Calculated properties

Compound  System  Functional  Nearest-neighbor B-Mo distance (shortest) [Å]  q$_{Bader}$(B solute) [e]  Extra boundary-normal displacement of the grains compared with the clean boundary (positive = expansion) [Å]
B at the Σ9 (114)[1-10] symmetric tilt grain boundary in bcc Mo  interstitial, 2.37 solute atoms per nm²  r²SCAN  2.25  -1.12  0.12